W3MoSe8 (P-6m2), start: r²SCAN, carriers: holes by G0W0 from r2SCAN, with spin-orbit coupling where it matters, at 300 K → density-of-states mass of the holes by G0W0 1.04 mₑ